formula	symmetry	case	theory	remark	surface energy [J/m2]
FeNi5Ga2	I4/mmm	(100)-oriented surface, film 5.5 angstroms in thickness	HSE06 hybrid DFT	doubtful: it includes the strain energy of another functional's geometry	1.60
SnZn2Sb2	I4cm	(100) surface, 12.5 Å film	PET-MAD-S 1.6 (machine-learned potential)	-	0.39